First-principles data

1. e + AlH(CF3) → CF3 + AlH+ + 2e (dissociative ionization, gas phase): PBE0-D3(BJ)//ωB97X-D3(BJ) (remark: not checked against measurements) thermochemical reaction threshold ΔE(0 K) 10.02 eV
2. e + AlH2(AsH3) → AsH3 + AlH2+ + 2e (dissociative ionization, gas phase): CCSD(T)//ωB97X-D3(BJ) (remark: not checked against measurements) thermochemical reaction threshold ΔE(0 K) 7.52 eV
3. gas-phase dissociative ionization e⁻ + Te(iPr)F → Te(iPr)⁺ + F + 2 e⁻: PBE0-D3(BJ)//ωB97X-D3(BJ) (remark: not checked against measurements) thermochemical reaction threshold ΔE(0 K) 11.52 eV
4. the gas-phase dissociative ionization e⁻ + SnBr3 → SnBr2⁺ + Br + 2 e⁻: PBE0-D3(BJ)//ωB97X-D3(BJ) (remark: not checked against measurements) thermochemical reaction threshold ΔE(0 K) 10.92 eV